We ran hybrid DFT (HSE06) on nitrogen on the oxygen site (N_O) in Ba2ScAsO6 [Fm-3m, no. 225] (1 in 24) and found that its substitution energy is 5.68 eV.

When Ca substituting for La in La2ZnGe [Fm-3m] (1 in 16) is calculated with PET-OMat-S (machine-learned potential), the substitution energy is 0.20 eV.

We ran PBEsol+SOC on the (110) surface of Y2CoAl [P4/mmm] (4.8 Å film) and found that its density of states within about 0.2 eV of the Fermi level is 1.339 states/eV per atom, its largest spin moment on one atom is 0.929 μB and its largest orbital moment on one atom, in size is 0.083 μB.

When indium on the selenium site (In_Se) in selenium dioxide [P212121, no. 19] (1 in 8) is calculated with DD-r2SCANH, the theoretical gap between filled and empty levels is 2.710 eV, the net spin moment of the cell is 1 μB and the largest spin moment on one atom is 0.251 μB.

We ran HSE12 on a neutral Ni-on-Al antisite (next to 8 Al and 4 Mo) in Mo2NiAl5 [P4/mmm] (32-atom cell) and found that its density of states within about 0.4 eV of the Fermi level is 0.362 states/eV per atom.

We ran r2SCAN+D3(BJ)-ATM+SOC on boron on the aluminum site (B_Al) (site 3 of 5) in InGa2Al5P8 [Pm, no. 6] (1 in 10) and found that its substitution energy is 1.92 eV.

When Hf4Co2SnSb [P-1, no. 2] is calculated with DFT (r2SCAN), the mean distance from Sb to its 9 nearest neighbours is 2.908 Å.

We ran r2SCAN+SOC on a neutral zinc self-interstitial (Zn_i) in BaZnGa [Pnma, no. 62] (24-atom cell, from the pure elements) and found that its formation energy is 0.84 eV.

We ran DFT (r2SCAN) on a neutral zinc vacancy (V_Zn) (site 1 of 3) in Mg3CdZn3O7 [Cm, no. 8] (28-atom cell) and found that its net spin moment of the cell is 2 μB and its largest spin moment on one atom is 0.454 μB.

We ran HSEsol on copper on the zinc site (Cu_Zn) in LaZnC [C2/m, no. 12] (1 in 8) and found that its density of states within about 0.4 eV of the Fermi level is 0.573 states/eV per atom.

We ran hybrid DFT (HSE06) on Y3PtGa3Sn2 [P31m, no. 157] and found that its density of states within about 0.4 eV of the Fermi level is 0.396 states/eV per atom.

We ran r2SCANh on Ga6Al2P7Sb [P1, no. 1] and found that its theoretical widest gap near the Fermi level is 1.579 eV and its theoretical gap between filled and empty levels is 1.579 eV.

When a neutral Cu vacancy (site 2 of 2) in MgCu2P2O8 [P1] (26-atom cell) is calculated with DFT (PBEsol), the net spin moment of the cell is 1 μB and the largest spin moment on one atom is 0.649 μB.

When a neutral platinum vacancy (V_Pt) in HfFe4Pt [F-43m, no. 216] (24-atom cell) is calculated with DFT (PBEsol), the density of states within about 0.4 eV of the Fermi level is 1.071 states/eV per atom, the spin polarisation near the Fermi level is -19.57 % and the largest spin moment on one atom is 1.978 μB.

When the (001) facet of Ca5Pd2 [C2/c, no. 15] (3.8 Å film) is calculated with DFT (r2SCAN), the theoretical band gap is 0.00 eV.

When a neutral germanium vacancy (V_Ge) (10-fold site) in BaRh6Ge4 [P-6m2, no. 187] (33-atom cell, from the pure elements) is calculated with DFT (r2SCAN), the formation energy is 3.15 eV.